At the the free ion's multiplets level, elpasolite Cs2NaCeBr6 shows a theoretical free-ion effective moment per f ion at 300 K of 2.6 μ_B.